With G0W0@ωB97X-D3(BJ)//ωB97X-D3(BJ), we obtain for gaseous MnOF (name: fluorooxomanganese) (remark: not checked against measurements; spin-contaminated) an IE of occupied level 13, numbered from the top with degenerate levels merged of 15.3 eV, an IE of occupied level 14, numbered from the top with degenerate levels merged of 15.8 eV, an IE of occupied level 15, numbered from the top with degenerate levels merged of 27.9 eV, an IE of occupied level 16, numbered from the top with degenerate levels merged of 29.6 eV and an IE of occupied level 17, numbered from the top with degenerate levels merged of 35.1 eV.